At the SevenNet-l3i5 (machine-learned potential) level, cubic Fe2MnPd in #225 (P = 20 GPa) shows an average volume per atom of 11.7 Å^3/atom.
According to MACE-MPA-0 (machine-learned potential), Na2PbSnO4 in P-6m2 (remark: without LO-TO splitting) has an ω_max(Γ) of 565 1/cm.
At the r2SCAN-L level, B2 NiTi in #221 (P = 16 GPa) shows a D(E) averaged from about 0.2 eV below to about 0.2 eV above EF of 1.285 states/eV per atom and a mean Fermi velocity ⟨vF⟩ of 3.609 10⁵ m/s.
According to r2SCAN meta-GGA, Ti4Ag3Au5 in Imm2 has a D(E) averaged from about 0.4 eV below to about 0.4 eV above EF of 0.409 states/eV per atom.
According to GW (G0W0@HSE06), rhombohedral AlBN2 in #160 has a computed smallest direct gap of 6.144 eV.
According to GGA-PBEsol, monoclinic Ag6AsPS8 in #6 (lattice parameters set to Ag6AsPSe8 values) has a computed energy band gap of 0.34 eV.
At the MACE-MPA-0 (machine-learned potential) level, orthorhombic V6MnCo in #65 (ordered variant in Cmmm) shows an E_form of -0.13 eV atom⁻¹.
At the r2SCAN meta-GGA level, monoclinic Fe2Pt6CuAg in #8 shows a D(E) averaged from about 0.2 eV below to about 0.2 eV above EF of 0.554 states/eV per atom, a degree of spin polarisation around EF of -34.83 % and a maximum local spin moment of 3.368 μB.
At the GGA-PBEsol level, monoclinic Cs6RbKCu4P4 in #8 shows a ρ of 4.463 g/cm^3, a mean nearest-neighbour (NN) spacing of 2.858 Å, a unit-cell edge length a of 12.46 Å, a length of lattice vector b of 12.08 Å, a length of lattice vector c of 7.478 Å and a β angle of the conventional unit cell of 120.8 degrees.
According to HSE06 hybrid DFT, tetragonal Al4SnSb2Se in #121 (lattice parameters set to Ga4SnSb2Se values) has an electron band mass of 0.19 m_e.
At the r2SCAN+rVV10 level, monoclinic CdBi2O4 in #12 shows a hole conductivity effective mass (directional harmonic mean) of 1.033 m_e.
According to r2SCAN+D3(BJ), Cu2In2O2SSe in P4mm has a ρ of 6.834 g/cm^3, a mean nearest-neighbour (NN) spacing of 2.265 Å, a unit-cell edge length a of 3.812 Å, a length of lattice vector c of 8.356 Å and an average In-site bond length (4 nearest neighbors) of 2.167 Å.
According to revTPSS, rhombohedral Mg3IrO6 in #148 (+2% biaxial strain parallel to (0001)) has an average volume per atom of 11.1 Å^3/atom.
At the EAM (force field) level, rhombohedral Ta4Co7Ag in #166 (uniaxial strain ε = -2% along [1-100]) shows a strain energy Es of 3.010 meV atom⁻¹ and a uniaxial normal stress (compression negative) of -3.525 GPa.
At the HSE06 hybrid DFT level, RbCo3O6 in C2/m shows a net magnetic moment μ of 0.20 μB per atom.
At the SCAN+rVV10 level, trigonal Sr3RuFe2O9 in #164 shows a D(E) averaged from about 0.4 eV below to about 0.4 eV above EF of 0.188 states/eV per atom, a degree of spin polarisation around EF of -7.89 % and a maximum local spin moment of 3.450 μB.